First-principles data

Q: What does r2SCAN give for an O atom (bonded to 3 In and 1 Zn; to 2 In and 1 Ga without the defect; 2.79 Å from the defect) at interstitial H (charge -1; as a hydroxyl; nearest metals In at 2.6 Å, Ga at 2.6 Å, In at 2.7 Å, Ga at 2.8 Å and In at 2.8 Å) in amorphous In-Ga-Zn oxide (In:Ga:Zn = 2:3:1) (remark: not checked against measurements; a learned potential made the glass; metals trap two of the electrons, and in HSE06 such forms are almost never as stable as charge +1; includes a lasting rearrangement of the glass; without the cell's charged background, about 0.2 eV higher per unit of positive charge; with the core hole its sign may differ)?
A: The ΔE$_B$(O 1s, initial state) with respect to the pristine-film O average is -0.24 eV and the O 1s binding energy shift in the initial-state approximation, relative to the same atom without the defect is -0.06 eV.

Task: estimate the PBEsol on HSE06 geometries result for a Si dangling bond (backed by three C) (charge -1; 0.2 Å into the 4H-SiC from the interface; nearest its centre are Si at 0.0 Å, C at 1.9 Å and C at 2.0 Å) in a stack of SiO$_2$ on (1-100) 4H-SiC (remark: atoms' shifts narrowly missed their lab check; one small model of the interface).
Answer: defect-induced Si 2p core-level binding energy shift (initial-state approximation, mean of 4 atoms at 3.1 Å from the defect centre, higher-valued of 2 groups there) -0.52 eV, mean initial-state Si 2p core-level shift (CLS) in binding energy due to the defect for 3 atoms at 3.2 Å from its centre -0.56 eV, defect-induced initial-state O 1s core-level shift for one atom 3.3 Å from the defect center -0.70 eV and mean initial-state O 1s core-level shift (CLS) in binding energy due to the defect for 2 atoms at 3.5 Å from its centre -0.48 eV

Task: estimate the r2SCAN result for the defect pair of tungsten and off-center fluorine, each replacing one molybdenum atom, in Mo (molybdenum) in Im-3m (108-site supercell, 2.35 Å apart, on lattice sites 2.73 Å apart, sharing 1 host neighbour, F beside 4 Mo) (remark: this method missed its lab check on indium's pairs in Cu and Ag; may include binding to the vacancy beside F).
Answer: binding energy of the complex (positive if association is favoured) -0.168 eV

Q: What does r2SCAN ΔSCF give for an O atom (neighbours In at 2.10 Å (which has 5 O), In at 2.12 Å (5 O), In at 2.18 Å (6 O), In at 2.54 Å (6 O)) in amorphous indium-zinc oxide (5:1 In:Zn) (defect-free, quenched sample 4) (remark: not checked against measurements; a learned potential made the glass)?
A: The core-electron binding energy shift ΔCEBE of O 1s from the O mean in the defect-free film is -0.24 eV.